Computed values

Q: What does r²SCAN give for WC in P-6m2, #187?
A: The clamped-ion bulk modulus under uniform strain is 405 GPa.

Q: What does r²SCAN give for Ti42C17N41, amorphous phase (nonmagnetic calculation) (remark: not checked against measurements; a learned potential made the glass; rough, from one cell)?
A: The bulk modulus is 150 GPa.

Q: What does r²SCAN give for amorphous Zr61Ni39 (without spin) (remark: not checked against measurements; a learned potential made the glass; rough, from one cell)?
A: The bulk modulus is 120 GPa.

Task: estimate the r²SCAN result for WN, amorphous phase (nonmagnetic calculation) (remark: not checked against measurements; a learned potential made the glass; rough, from one cell).
Answer: bulk modulus 280 GPa

Q: What does r²SCAN give for Cu in Fm-3m, #225?
A: The clamped-ion bulk modulus under uniform strain is 162 GPa.